Computed values

HSE06 ΔSCF on r2SCAN geometries gives Al on Si's site next to Si on N's site in β-Si3N4 (P63/m) (charge +2, on the N site with 3 Si at 1.73 Å, atom: N with 2 Si at 1.72 to 1.73 Å and 1 Al at 1.81 Å, 1.8 Å from the defect) (remark: such values missed their lab check) a core-level N 1s binding-energy shift (relative to the same site in the perfect crystal) of 0.60 eV and a core-level N 1s binding-energy shift (relative to the mean over N's sites in the perfect crystal) of 0.70 eV.

RPBE ΔSCF on r2SCAN+rVV10 geometries predicts that an N atom (bonded to 2 H, and to 2 Ta of the surface) of intact adsorbed NH2 on distorted cubic TaN(100) without adsorbates (θ = 0.65 nm⁻²) (remark: not checked against measurements; the thin slab distorts; the surface is metastable, as it has a lower form; the slab is probably too thin, so it may be 0.4 eV off) has a core-level N 1s binding-energy shift (relative to N bonded to 3 H in gaseous NH3, after adding the adsorbate-free surface's work function) of -3.75 eV.